Computed values

compound	space group	system	method	remark	result
Li2TeCl6	P-31m	freestanding sheet, 2 ML	PBEsol+D3(BJ)	-	electron affinity 4.24 eV
YNiAl3	Pnma	(001) surface, 5.3 Å film	DFT (PBEsol)	-	workfunction 3.15 eV
VWPd4	P4/mmm	-	r2SCAN meta-GGA	-	average DOS within approximately ±0.2 eV of the Fermi level 0.836 states/eV per atom
Sr4Mg3Zn2	-	(110) film, about 8 Å thick (on the ordered crystal's own axes), with In for the outermost Zn	HSE06 hybrid DFT	-	average DOS within approximately ±0.2 eV of the Fermi level 0.730 states/eV per atom
CuInO3 (11-20) surface	R3m	slab thickness = 8.5 Å	DFT (PBEsol)	doubtful: the cells may differ in a second way, such as a distortion that only some of them made, so their differences needn't come from the stated change	specific surface energy 0.93 J m-2
V2Ru3Ge2 (11-20) surface	R3m	slab thickness = 10.4 Å	HISS	doubtful	calculated minimum direct band gap 0.394 eV
CaV2O6	C2/m	selenium on the vanadium site, 1-in-6 replacement	DFT (PBEsol)	-	calculated largest gap near E_F 1.274 eV; calculated E_gap (HOMO-LUMO) 0.279 eV
In2Au4BiSb	Amm2	-	DFT (PBEsol)	-	E_f -0.13 eV atom⁻¹
PtCu3	Pm-3m	(111) surface, 8.5 Å film	AM05	-	workfunction 4.94 eV
FrNa2SbS4	I-42m	tin on the antimony site, 1-in-4 replacement	DFT-LDA	-	net spin magnetic moment per cell 0.997 μ_B; largest on-site spin moment 0.123 μ_B
YAuSi (11-20) surface	P63mc	slab thickness = 6.4 Å	HISS+SOC	doubtful	average DOS within approximately ±0.2 eV of the Fermi level 0.259 states/eV per atom
Cr2Co	I4/mmm	neutral chromium-on-cobalt antisite, 27 atoms per supercell	r2SCAN meta-GGA	-	average nearest-neighbor outward relaxation at the defect site 0.024 Å; maximum change in position of a host atom 0.044 Å
AgCuSn (100) surface	I4/mmm	slab thickness = 6.2 Å	BEEF-vdW	doubtful: it includes the strain energy of another functional's geometry	specific surface energy 0.69 J m-2
La5In3O	Fmmm	-	rev-vdW-DF2	doubtful: the average over energy may be far from the value at the Fermi level itself, and can even change the other way	average DOS within approximately ±0.4 eV of the Fermi level 1.044 states/eV per atom
HgZnS2 (010) surface	Cm	slab thickness = 5.9 Å	HSE06 hybrid DFT	-	specific surface energy 0.34 J m-2
NbPtCu (11-20) surface	P-6m2	slab thickness = 8.6 Å	BEEF-vdW	-	average DOS within approximately ±0.2 eV of the Fermi level 0.931 states/eV per atom
SnGe2Si5	P-42m	neutral tin self-interstitial, 32-atom cell, μ_i = μ_i(pure element)	OFR2	doubtful: it includes the strain energy of another functional's geometry	defect formation energy 3.96 eV
AcOBr (101) surface	P4/nmm	slab thickness = 11.1 Å	DFT-LDA	doubtful: it includes the strain energy of another functional's geometry	specific surface energy 0.93 J m-2
MgCd4Se5	I-4	-	PET-OMat-S (machine-learned potential)	-	lowest ω_opt(Γ) (< 0 if imaginary) 47.98 cm⁻¹
wurtzite-derived BeSiN2	-	nickel on the silicon site, 1-in-8 replacement	DFT (PBEsol)	doubtful: the cell isn't fully relaxed	net spin magnetic moment per cell 2 μ_B; largest on-site spin moment 1.016 μ_B
TlPbBr3	Cmcm	selenium on the bromine site (2-fold site), 1-in-18 replacement	r²SCAN+rVV10	doubtful: it includes the strain energy of another functional's geometry	substitutional energy 2.42 eV
TaMo3	P4/nmm	(001) surface, 12.7 Å film	r2SCAN meta-GGA	-	workfunction 3.90 eV
Ta2Rh5Ni	Pbam	platinum on the nickel site, 1-in-4 replacement	HSE06 hybrid DFT	doubtful: it includes the strain energy of another functional's geometry	substitutional energy -0.91 eV
Mg5Zn4 (100) surface	I4/mmm	slab thickness = 13.1 Å	DFT-LDA	-	average DOS within approximately ±0.2 eV of the Fermi level 0.396 states/eV per atom
K2Li2SeTe	P4mm	neutral selenium-site vacancy, 48 atoms per supercell	HSE06 hybrid DFT	doubtful	calculated E_gap (HOMO-LUMO) 1.343 eV
ZrSnS4	Pmn21	-	HSE06 hybrid DFT	-	CBM effective mass 0.47 m₀
SrYSe2F (100) surface	P4/nmm	slab thickness = 6.1 Å	r2SCAN meta-GGA	-	workfunction 4.93 eV
CdAlSbSe (11-20) surface	R3m	slab thickness = 10.8 Å	HSE12s	-	E_vac − E_VBM 5.61 eV
MnCoSi2	P4/mmm	neutral cobalt-on-manganese antisite, 32 atoms per supercell	r2SCAN meta-GGA	-	average nearest-neighbor outward relaxation at the defect site 0.021 Å; maximum change in position of a host atom 0.044 Å
CaRhGeSi2 (100) surface	I4mm	slab thickness = 6.2 Å	DFT (PBEsol)	-	workfunction 4.03 eV
HgZn3Se3Te	P3m1	bismuth on the tellurium site, 1-in-4 replacement	HSE06 hybrid DFT	-	calculated E_gap (HOMO-LUMO) 0.000 eV
Sc2InAlN4	P4/mmm	neutral indium-site vacancy, 32 atoms per supercell	TM	doubtful	net spin magnetic moment per cell 0.477 μ_B; largest on-site spin moment 0.056 μ_B